Simulation summary

N₄SiSnZn₂ (I-4), Zn_Si (q = 0) center, 40 atoms per supercell / DFT (PBEsol) (remark: doubtful) / total magnetization of the cell: 0.253 μ_B / maximum local spin moment: 0.029 μ_B